Formula & System & Method & Remark & O-H bond length (charge state +3) [Å] & Harmonic O-H stretch wavenumber (charge state +3) [cm-1] & Anharmonic O-H stretch wavenumber (charge state +3) [cm-1] & Harmonic O-D stretch wavenumber (charge state +3) [cm-1] & Anharmonic O-D stretch wavenumber (charge state +3) [cm-1] \\
\hline
defect complex of an oxygen vacancy and an added hydrogen atom near the a-ZrO$_2$/a-Al$_2$O$_3$ heterointerface & 0.6 Å into the a-ZrO$_2$ from interface 1 & DFT-r2SCAN & one site in one model; the passivant doesn't stay bonded at the defect; its depth differs with its charge; this method missed its lab check & 0.971 & 3653 & 3474 & 2659 & 2564 \\